Crystal & System & Method & Remark & Metastable ε(1+/0) − Ev [eV] & Metastable Ec − ε(1+/0) [eV] \\
\hline
rhombohedral AlLaO3 & aluminum–oxygen divacancy & HSE06 & the host may rearrange around v_Al–v_O(+1); a level of v_Al–v_O may be missing & 1.27 & 4.19 \\